First-principles data

The recoil ejection of Br from the surface of initially bare Al(110), then modified (added Br: 2.2 per nm²) (kick along the outward normal to the Br atom, which has 1 Br-Al bond to the surface and is outermost, 0.90 nm² cell at 0 K) was studied in RPBE on r2SCAN geometries (remark: the same calculation in r2SCAN missed its lab check on differences between elements' cohesive energies), where its energy cost of removing a neutral bromine atom with all atomic positions fixed equals 2.95 eV.
The recoil ejection of Cl from the surface of Si(110), with one H on each top Si atom, then modified (added HCl: 1.6 per nm²) (kick along the outward normal to the Cl atom, which has 1 Cl-Si bond to the surface and is outermost, 1.25 nm² cell at 0 K) was studied in PBEsol on r2SCAN geometries (remark: the same calculation in r2SCAN missed its lab check on differences between elements' cohesive energies), where its energy cost of removing a neutral chlorine atom with all atomic positions fixed equals 4.75 eV.
The recoil ejection of HfCl3 from the surface of initially bare amorphous HfO2, then modified (added HCl: 5.0 per nm²) (kick along the outward normal to the group HfCl3 as a whole with ligands that it shared with its neighbours, which has 3 Hf-O and 2 Cl-Hf bonds to the surface and whose Hf lies 2.27 Å below the highest atom, 1.19 nm² cell at 0 K) was studied in HSE06 on r2SCAN geometries (remark: not checked against measurements; a learned potential made the glass), where its ΔE for removal of neutral HfCl3 to infinity (all atoms frozen) equals 12.64 eV.
Within PBEsol on r2SCAN geometries, the recoil ejection of MoBr from the surface of Br/Mo(110) at a coverage of 4.8 atoms/nm² (kick along the outward normal to the group MoBr as a whole with ligands that it shared with its neighbours, which has 10 Mo-Mo and 2 Br-Mo bonds to the surface and whose Mo lies 2.13 Å below the highest atom, 0.84 nm² cell at 0 K) (remark: the same calculation in r2SCAN missed its lab check on differences between elements' cohesive energies) is found to have a ΔE for removal of neutral MoBr to infinity (all atoms frozen) of 10.03 eV.
The recoil ejection of F from the surface of clean Ge(100)-p(2×2) buckled-dimer surface after addition of 3.1 F atoms per nm² (kick along the outward normal to the F atom, which has 1 F-Ge bond to the surface and is outermost, 1.28 nm² cell at 0 K) was studied in r2SCAN+rVV10 on r2SCAN geometries (remark: the same calculation in r2SCAN missed its lab check on differences between elements' cohesive energies), where its energy cost of removing a neutral fluorine atom with all atomic positions fixed equals 4.78 eV.